At the DFT-PBE level, L21 TiAlRu2 shows a density of 8.142 g/cm³, a mean distance to the nearest neighbour of 2.637 Å, a lattice constant a of 6.091 Å and a mean distance from the Al site to its 8 nearest neighbours of 2.637 Å.
According to PET-OMat-S (machine-learned potential), CdZnTe2 (P-4m2) (+2.4% biaxial strain in the (110) plane) (remark: without LO-TO splitting) has a highest zone-center phonon of 159 cm-1.
At the DFT-PBE level, fluorite-type AuIn2 (ε_biax = +1% in the (001) plane, all other strains zero) shows a density of states within about 0.2 eV of the Fermi level of 0.354 states/eV per atom, a mean Fermi velocity of 11.42 10⁵ m/s, an energy relative to the unstrained cell of 1.766 meV/atom and a mean in-plane stress, positive in tension of 1.118 GPa.
At the GW (G0W0@PBE) level, GeTiO3 (Pm-3m) (remark: doubtful: the step to a band edge, which was taken from another method's bands, may not hold here) shows a computed band gap of 2.98 eV.